Computed values

With r2SCAN, we obtain for CsHgIrF6 (P312) a formation energy from the elements of -1.94 eV per atom.
With r2SCAN+U+rVV10, we obtain for MgNi$_3$F$_8$ (R$\bar{3}$m) an electron effective mass m$_n$* (density of states) of 7.5 m0, a conduction band effective density of states N$_c$ at room temperature of 5.2e+20 cm⁻³, a gap to the next-higher conduction band in the same spin channel of 0.03 eV, an energy separation to the opposite-spin conduction band minimum of 0.56 eV, an effective mass (holes) of 8.0 m0 and a valence-band density-of-states effective mass of 5.8 m0.